First-principles data

[transition-state theory on rev-vdW-DF2//r²SCAN+rVV10] Mo(110), with half a layer of O in threefold hollows (2×1), reaction Hf(NEtMe)4 → Hf(NEtMe)3* + NEtMe* (Hf(NEtMe)4 = tetrakis(ethylmethylamido)hafnium), 1.12 nm² cell, gas at 10 Pa (remark: this method missed its lab check on sticking probabilities; a lower path may exist; crowded by its periodic images): log10 of the rate constant from the adsorbed state in s⁻¹ at 250 °C = 10.2
[transition-state theory on ωB97M-V//r²SCAN+rVV10] amorphous Si3N4 with 4.3 NH2 and 4.3 NH per nm², carrying the product of N-H* + Ru(cymene)(chd) → N-Ru(cymene)(chd·H)*, reaction Ru(cymene)(chd·H)* + H2 → RuH(cymene)(chd·H)* + H* (with that H on an atom that held the fragment), 1.16 nm² supercell, gas pressure 10 Pa (remark: not checked against measurements; a lower path may exist; its edge-sharing tetrahedra may be unusually reactive; one patch of a glass that a learned potential made; the reference surface relaxed to a lower form; the slab has a lower form; the surface rearranged as it relaxed; with estimated vibrations): log10 of the rate constant from the adsorbed state in s⁻¹ at 250 °C = 2.8
[transition-state theory on HSE06-D3(BJ)//r²SCAN+rVV10] a-SiO₂ with a surface OH coverage of 4.1 per nm², reaction O-H* + Si(NCO)4 → O-Si(NCO)3* + HNCO at a full inhibitor layer of (dimethylamino)trimethylsilane (bound by SiMe3(NMe2) + H* → SiC3H9* + C2H7N; 2.8 per nm²), 1.45 nm² supercell, gas pressure 10 Pa (remark: not checked against measurements; one patch of a glass that a learned potential made; the slab has a lower form; with estimated vibrations): log10 of the rate constant from the adsorbed state in s⁻¹ at 250 °C = -15.9
[transition-state theory on optB88-vdW//r²SCAN+rVV10] Si(100) (2×1) reconstructed surface with every dimer atom capped by one Cl, reaction Cl* + MoOCl4 → MoOCl5* (bound by one of its O in the place of that Cl), 1.18 nm² supercell, gas pressure 10 Pa (remark: r2SCAN+rVV10 missed its lab check on sticking probabilities; with estimated vibrations): log10 of the rate constant from the adsorbed state in s⁻¹ at 250 °C = 2.6
[transition-state theory on optB88-vdW//r²SCAN+rVV10] bare Ru(101̄0) slab, reaction Hf(NMe2)4 → Hf(NMe2)3* + NMe2* (Hf(NMe2)4 = tetrakis(dimethylamido)hafnium) at a full inhibitor layer of (dimethylamino)trimethylsilane (bound by SiMe3(NMe2) → SiC5H14N* + ½ H2; 2.2 per nm²), 0.92 nm² supercell, gas pressure 10 Pa (remark: not checked against measurements; an unconfirmed saddle; crowded by its periodic images; its electronic state is in doubt; r2SCAN+rVV10's magnetism here may be an artefact; the inhibitors move aside, over an unknown barrier; with estimated vibrations): log10 of the rate constant from the adsorbed state in s⁻¹ at 250 °C = -14.1
[transition-state theory on rev-vdW-DF2//r²SCAN+rVV10] a-MoO₃ surface (4.1 OH nm⁻²) representing the native oxide of molybdenum, reaction O-[C4H12NSi]* + Ru(EtCp)2 → O-Ru(EtCp)* + [C4H12NSi]EtCp (Ru(EtCp)2 = bis(ethylcyclopentadienyl)ruthenium) at a full inhibitor layer of bis(dimethylamino)dimethylsilane (bound by SiMe2(NMe2)2 + H* → SiC4H12N* + C2H7N; 2.0 per nm²), less one molecule per cell,, 1.46 nm² supercell, gas pressure 10 Pa (remark: not checked against measurements; from a constrained structure, not a true saddle; its electronic state is in doubt; one patch of a glass that a learned potential made; the adsorbed precursor is ionized, so this holds only at about one per cell; with estimated vibrations): log10 of the rate constant from the adsorbed state in s⁻¹ at 250 °C = -19.0
[transition-state theory on HSE06-D3(BJ)//r²SCAN+rVV10] a-Ta₂O₅ with a surface OH coverage of 4.7 per nm², reaction O-[C5H13O2Si]* + MoCl5 → O-MoCl4* + [C5H13O2Si]Cl at a full inhibitor layer of trimethoxy(propyl)silane (bound by Si(nPr)(OMe)3 + H* → SiC5H13O2* + CH4O; 1.6 per nm²), less one molecule per cell,, 1.27 nm² supercell, gas pressure 10 Pa (remark: not checked against measurements; a higher saddle may lie on the way; from a constrained structure, not a true saddle; one patch of a glass that a learned potential made; the slab has a lower form; with estimated vibrations): log10 of the rate constant from the adsorbed state in s⁻¹ at 400 °C = -10.6
[transition-state theory on rev-vdW-DF2//r²SCAN+rVV10] aminated monoclinic HfO₂(001) with 3.8 × 10¹⁴ cm⁻² bridging NH₂ and 3.8 × 10¹⁴ cm⁻² bridging OH, reaction MoO2Cl2 → MoO2Cl(H)* + Cl* (addition of the surface's O-H to its oxo ligand, with what it took from the surface in brackets, in which further bonds part too), 1.06 nm² supercell, gas pressure 10 Pa (remark: this method missed its lab check on sticking probabilities; a lower path may exist; the saddle may be that of another motion; the slab has a lower form; with estimated vibrations): log10 of the rate constant from the adsorbed state in s⁻¹ at 250 °C = 2.3
[transition-state theory on rev-vdW-DF2//r²SCAN+rVV10] bare W(110), reaction [C4H9S]* + SiH(NMe2)3 → NMe2* + [C4H9S]SiH(NMe2)2 (SiH(NMe2)3 = tris(dimethylamino)silane) at a full inhibitor layer of butanethiol (bound by BuSH → C4H9S* + ½ H2; 6.1 per nm²), 1.48 nm² cell, gas at 10 Pa (remark: not checked against measurements; from a constrained structure, not a true saddle; with estimated vibrations): log10 of the rate constant from the adsorbed state in s⁻¹ at 250 °C = -85.9
[transition-state theory on optB88-vdW//r²SCAN+rVV10] amorphous Al2O3 with 7.2 OH per nm², reaction [C5H7O2]* + MoCl5 → Cl* + [C5H7O2]MoCl4* at a full inhibitor layer of acetylacetone (enol) (bound by Hacac + OH* → C5H7O2* + H2O; 3.6 per nm²), less one molecule per cell,, 1.11 nm² cell, gas at 10 Pa (remark: not checked against measurements; an unconfirmed saddle; one patch of a glass that a learned potential made; the slab has a lower form; with estimated vibrations): log10 of the rate constant from the adsorbed state in s⁻¹ at 400 °C = 0.6
[transition-state theory on optB88-vdW//r²SCAN+rVV10] clean TiN(100), reaction CCTBA → Co2(CO)5(C6H10)* + CO* (CCTBA = dicobalt hexacarbonyl tert-butylacetylene) at a full inhibitor layer of butanethiol (bound by BuSH → C4H9S* + ½ H2; 5.6 per nm²), 1.78 nm² supercell, gas pressure 10 Pa (remark: not checked against measurements; from a constrained structure, not a true saddle; its electronic state is in doubt; the reference layer relaxed to a lower form; with estimated vibrations): log10 of the rate constant from the adsorbed state in s⁻¹ at 250 °C = -51.0
[transition-state theory on optB88-vdW//r²SCAN+rVV10] bare Cu(111), reaction HfCp(OMe)3 → Hf(C5H5)(OMe)2* + OMe* (HfCp(OMe)3 = (cyclopentadienyl)trimethoxohafnium) at a full inhibitor layer of butanethiol (bound by BuSH → C4H9S* + ½ H2; 6.1 per nm²), 1.48 nm² cell, gas at 10 Pa (remark: not checked against measurements; a surface atom is drawn up, over an unknown barrier; from a constrained structure, not a true saddle; with estimated vibrations): log10 of the rate constant from the adsorbed state in s⁻¹ at 250 °C = -25.4
[transition-state theory on optB88-vdW//r²SCAN+rVV10] Si₀.₅Ge₀.₅(100)-2×1 surface with one hydrogen atom bonded to each end of every dimer, reaction Si-H* + GeCl4 → Si-Cl* + GeHCl3, 1.22 nm² supercell, gas pressure 10 Pa (remark: r2SCAN+rVV10 missed its lab check on sticking probabilities; one random arrangement of the alloy; with estimated vibrations): log10 of the rate constant from the adsorbed state in s⁻¹ at 250 °C = 1.5
[transition-state theory on optB88-vdW//r²SCAN+rVV10] amorphous WO₃ surface bearing 4.1 OH groups per square nanometer, a model of the native oxide on W metal, reaction Ru(EtCp)(dmpd) → C14H19Ru* + H* (by C-H scission; Ru(EtCp)(dmpd) = (2,4-dimethylpentadienyl)(ethylcyclopentadienyl)ruthenium), 1.46 nm² supercell, gas pressure 10 Pa (remark: r2SCAN+rVV10 missed its lab check on sticking probabilities; an upper limit; from a constrained structure, not a true saddle; one patch of a glass that a learned potential made; with estimated vibrations): log10 of the rate constant from the adsorbed state in s⁻¹ at 250 °C = -7.2
[transition-state theory on rev-vdW-DF2//r²SCAN+rVV10] disordered RuO2 layer on Ru(0001), with 3.8 OH per nm² (a model of ruthenium's native oxide), reaction Zr(NMe2)4 → C8H23N4Zr* + H* (by C-H scission; Zr(NMe2)4 = tetrakis(dimethylamido)zirconium), 1.57 nm² cell, gas at 10 Pa (remark: this method missed its lab check on sticking probabilities; includes a change of the surface's moments; includes a rearrangement of the surface; its electronic state is in doubt; one patch of a glass that a learned potential made; with estimated vibrations): log10 of the rate constant from the adsorbed state in s⁻¹ at 250 °C = -1.1
[transition-state theory on r²SCAN+rVV10] clean C54-TiSi₂(001), reaction Hf(NMe2)4 → C8H23HfN4* + H* (by C-H scission; Hf(NMe2)4 = tetrakis(dimethylamido)hafnium) at a full inhibitor layer of aniline (bound by aniline → C6H6N* + H*; 4.5 per nm²), less one molecule per cell,, 1.57 nm² supercell, gas pressure 10 Pa (remark: not checked against measurements; other bonds change too; the inhibitors move aside, over an unknown barrier; the slab has a lower form; with estimated vibrations): log10 of the rate constant from the adsorbed state in s⁻¹ at 250 °C = -10.4
[transition-state theory on optB88-vdW//r²SCAN+rVV10] clean NiAl(110), reaction HfCl4 → HfCl3* + Cl* at a full inhibitor layer of butanethiol (bound by BuSH → C4H9S* + ½ H2; 6.5 per nm²), 0.92 nm² supercell, gas pressure 10 Pa (remark: not checked against measurements; an inhibitor lifts off the surface, over an unknown barrier; from a constrained structure, not a true saddle; includes a rearrangement of the surface; its electronic state is in doubt; the inhibitors move aside, over an unknown barrier; with estimated vibrations): log10 of the rate constant from the adsorbed state in s⁻¹ at 250 °C = -16.1
[transition-state theory on ωB97M-V//r²SCAN+rVV10] amorphous TiO₂ with 4.1 OH per nm² after the reaction O-H* + MoO₂(acac)2 → O-MoO₂(acac)* + Hacac, reaction MoO2(acac)* + H2 → MoHO(OH)(acac)*, 1.46 nm² supercell, gas pressure 10 Pa (remark: not checked against measurements; one patch of a glass that a learned potential made; the precursor's own reaction is doubtful; with estimated vibrations): log10 of the rate constant from the adsorbed state in s⁻¹ at 250 °C = -8.2
[transition-state theory on optB88-vdW//r²SCAN+rVV10] clean TiC(100), reaction Hf(NEtMe)4 → C12H31HfN4* + H* (by C-H scission; Hf(NEtMe)4 = tetrakis(ethylmethylamido)hafnium), 1.21 nm² supercell, gas pressure 10 Pa (remark: r2SCAN+rVV10 missed its lab check on sticking probabilities; crowded by its periodic images): log10 of the rate constant from the adsorbed state in s⁻¹ at 250 °C = 4.6
[transition-state theory on rev-vdW-DF2//r²SCAN+rVV10] bare Ta(110) slab, reaction SiMe3(NMe2) → SiMe3* + NMe2* (SiMe3(NMe2) = (dimethylamino)trimethylsilane), 1.23 nm² supercell, gas pressure 10 Pa (remark: this method missed its lab check on sticking probabilities; a higher saddle may lie on the way; an unconfirmed saddle; with estimated vibrations): log10 of the rate constant from the adsorbed state in s⁻¹ at 250 °C = 6.0
[transition-state theory on optB88-vdW//r²SCAN+rVV10] bare cubic TaN(100), distorted, reaction Mo(C6H6)2 → C12H11Mo* + H* (by C-H scission, on the surface's metal atoms), 1.54 nm² cell, gas at 10 Pa (remark: r2SCAN+rVV10 missed its lab check on sticking probabilities; a lower, reacted state exists; a structure isn't fully relaxed; its electronic state is in doubt; the ideal slab's distortion is peculiar to this cell; the saddle may be that of another motion; with estimated vibrations): log10 of the rate constant from the adsorbed state in s⁻¹ at 250 °C = -3.6
[transition-state theory on rev-vdW-DF2//r²SCAN+rVV10] hydroxylated wurtzite ZnO(0001), with 5.6 bridging OH per nm², reaction HfCl4 → HfCl3* + Cl* at a full inhibitor layer of (dimethylamino)trimethylsilane (bound by SiMe3(NMe2) + H* → SiC3H9* + C2H7N; 2.8 per nm²), 1.44 nm² cell, gas at 10 Pa (remark: not checked against measurements; the polar slab has an unscreened field; with estimated vibrations): log10 of the rate constant from the adsorbed state in s⁻¹ at 250 °C = -0.9
[transition-state theory on optB88-vdW//r²SCAN+rVV10] hydroxylated m-ZrO₂(1̄11), bridging OH coverage 4.5 nm⁻², reaction Zr(NMe2)4 → Zr(NMe2)3* + NMe2* (Zr(NMe2)4 = tetrakis(dimethylamido)zirconium) at a full inhibitor layer of butanethiol (bound by BuSH + OH* → C4H9S* + H2O; 3.0 per nm²), less one molecule per cell,, 1.33 nm² supercell, gas pressure 10 Pa (remark: not checked against measurements; a lower path may exist; from a constrained structure, not a true saddle; the rate leaves out the wait in a deeper state, so may be far too fast; the top may be a constrained point on the way into the layer; the top of the way in, as none of the reaction's own was located; with estimated vibrations): log10 of the rate constant from the adsorbed state in s⁻¹ at 250 °C = 7.0
[transition-state theory on rev-vdW-DF2//r²SCAN+rVV10] bare Pt(111) slab, reaction [C4H7O]* + MoCl5 → Cl* + [C4H7O]MoCl4* at a full inhibitor layer of butanal (bound by butanal → C4H7O* + ½ H2; 5.4 per nm²), 1.67 nm² supercell, gas pressure 10 Pa (remark: not checked against measurements; an unconfirmed saddle; the adsorbed precursor is ionized, so this holds only at about one per cell; the reference layer relaxed to a lower form; with estimated vibrations): log10 of the rate constant from the adsorbed state in s⁻¹ at 400 °C = -4.5